Computed values

When EtCOOH adsorbed on bare RuAl(110) (adsorbed as the whole molecule, 1.00 per square nanometre) is calculated with r2SCAN+rVV10, the shortest O(adsorbate)-Ru(surface) bond length is 2.22 Å, the shortest C(adsorbate)-Ru(surface) bond length is 2.07 Å, the shortest O(adsorbate)-Al(surface) bond length is 1.93 Å and the largest-magnitude change in C-O bond length on adsorption (signed) is 0.158 Å.

When CO2 on Ru(0001) with 5.9 preadsorbed CO per nm² (supercell area of 1.02 nm²) is calculated with rev-vdW-DF2, the shortest adsorbate-to-substrate O–Ru bond distance is 2.15 Å, the shortest adsorbate-to-substrate C–Ru bond distance is 2.06 Å and the O-C bond length of the adsorbed species is 1.29 Å.

We ran vdW-DF2 on SiPh(OMe)3 adsorbed on bare RuO2(110) (adsorbed as the whole molecule, 0.85 per square nanometre) (remark: at best metastable, as a reacted form is lower in r2SCAN+rVV10) and found that its shortest O(adsorbate)-Ru(surface) bond length is 2.29 Å.